Simulation summary

Formula	Symmetry	Functional	Polycrystalline transverse sound velocity [km s⁻¹]	θ_D^el [K]
VRuCoPd intermetallic	Pmmm, #47	HSE	3.834	546.0